With r2SCAN, we obtain for Ti3ON (Imm2) a net magnetization of 0.0 μ_B/atom. With r2SCAN, we obtain for LiHf15Ge16 (Cm) (no spin) a volume of 18 Å3/atom. With r2SCANh, we obtain for triclinic Ga₁₇O₁₆(AsPO₆)(AsO₄)₅ (P1) a ΔE_f of -1.8 eV/atom. With r2SCAN+rVV10, against HSE06's band edges, we obtain for the point defect Hᵢ in PbFCl-type PrOCl (P4/nmm) (remark: 4f levels left out) a min(E_T − E_V, E_C − E_T) for the deepest defect level of 1.89 eV, a donor transition level below the conduction band minimum of 1.89 eV, an acceptor ionization energy ΔE_A from the valence band edge of 4.04 eV and an E_f(H_i⁺, E_F = E_VBM) of -1.60 eV. With r2SCAN, we obtain for monoclinic Y₆As₅Se (C2/m) a theoretical density of 5.56 g/cm^3, a decomposition energy (negative if stable) of -9 meV per atom, a crystal binding energy relative to isolated atoms of 5.37 eV/atom and an electronic density of states at the Fermi level N(E_F) of 0.17 per eV per atom. Calculations on monoclinic Pd₆CdZn₃ (P2₁/m) with r2SCAN yield a bulk modulus of 155 GPa. Calculations on orthorhombic MgCd₂Se₂S (Cmc2₁) with r2SCAN yield a volume of 27 Å3/atom. With r2SCAN, we obtain for trigonal Ti₅Mn₇ (0001) (P3̄m1) a work function of 3.3 eV.